DFT results

formula  theory  result
monoclinic YTaO4 (001) with a cubic GaAs (110) overlayer  r2SCAN+rVV10 with HSE06 band edges  valence offset (film less substrate) 4.10 eV; conduction offset (film less substrate) -0.227 eV
Al0.125Ga0.875As/In0.1875Ga0.8125As0.5P0.5 on GaAs(001)  HSE06 + SOC  electron barrier from the first layer into the second 0.0288 eV; hole barrier from the first layer into the second 0.126 eV; calculated first layer's gap 1.44 eV; calculated second layer's gap 1.59 eV